Simulation summary

1. silicon: PBE speed of sound (longitudinal, polycrystalline) 8.686 km s⁻¹, transverse wave speed c_T in a polycrystalline solid 5.228 km s⁻¹, Debye temperature from elastic constants 628.8 K [measured: longitudinal speed of sound 9 km/s (cubic), transverse speed of sound 5.84 km/s, Debye temperature 630 K (approximate value)]
2. cubic Sr2WMoO6 (Fm-3m, No. 225): PET-OMat-S (machine-learned potential) speed of sound (longitudinal, polycrystalline) 5.712 km s⁻¹, transverse wave speed c_T in a polycrystalline solid 2.790 km s⁻¹, Debye temperature from elastic constants 388.8 K
3. 6H-germanium carbide (P6_3mc, No. 186), initial space group P63mc, form 1: PBEsol speed of sound (longitudinal, polycrystalline) 8.107 km s⁻¹, transverse wave speed c_T in a polycrystalline solid 5.075 km s⁻¹, Debye temperature from elastic constants 729.2 K
4. beta-HgS (F-43m): PBE speed of sound (longitudinal, polycrystalline) 3.156 km s⁻¹, transverse wave speed c_T in a polycrystalline solid 1.467 km s⁻¹, Debye temperature from elastic constants 163.8 K [measured: HgS (cinnabar, P3121): longitudinal speed of sound 2.4 km/s, transverse speed of sound 1.27 km/s; HgS (phase not stated): Debye temperature 152 K (calorimetric, extrapolated to 0 K)]
5. VFeSi (F-43m): PET-OMat-S (machine-learned potential) speed of sound (longitudinal, polycrystalline) 6.982 km s⁻¹, transverse wave speed c_T in a polycrystalline solid 3.553 km s⁻¹, Debye temperature from elastic constants 496.9 K
6. SnSi5Ge6 (C2): r2SCAN speed of sound (longitudinal, polycrystalline) 6.016 km s⁻¹, transverse wave speed c_T in a polycrystalline solid 3.672 km s⁻¹, Debye temperature from elastic constants 428.4 K
7. orthorhombic B2AlSb3 (Imm2, No. 44): r2SCAN speed of sound (longitudinal, polycrystalline) 5.507 km s⁻¹, transverse wave speed c_T in a polycrystalline solid 3.345 km s⁻¹, Debye temperature from elastic constants 394.8 K
8. zinc-blende SiGe (F-43m): PBE speed of sound (longitudinal, polycrystalline) 6.249 km s⁻¹, transverse wave speed c_T in a polycrystalline solid 3.819 km s⁻¹, Debye temperature from elastic constants 447.2 K
9. cubic Ba2OsAlO6 (Fm-3m, No. 225): MACE-MPA-0 (machine-learned potential) (remark: not the ground state) speed of sound (longitudinal, polycrystalline) 5.765 km s⁻¹, transverse wave speed c_T in a polycrystalline solid 3.118 km s⁻¹, Debye temperature from elastic constants 443.1 K
10. cubic mercury(II) oxide (F-43m, No. 216): MACE-MPA-0 (machine-learned potential) speed of sound (longitudinal, polycrystalline) 3.037 km s⁻¹, transverse wave speed c_T in a polycrystalline solid 0.738 km s⁻¹, Debye temperature from elastic constants 94.51 K
11. cubic ordered Sn0.5Ge0.5 (Fm-3m, No. 225): PET-MAD-S 1.6 (machine-learned potential) speed of sound (longitudinal, polycrystalline) 3.592 km s⁻¹, transverse wave speed c_T in a polycrystalline solid 1.974 km s⁻¹, Debye temperature from elastic constants 227.3 K
12. vacancy-ordered double perovskite cesium hexachlorotungstate(IV) (Fm-3m, No. 225): PET-OMAD-S (machine-learned potential) speed of sound (longitudinal, polycrystalline) 2.254 km s⁻¹, transverse wave speed c_T in a polycrystalline solid 1.306 km s⁻¹, Debye temperature from elastic constants 140.9 K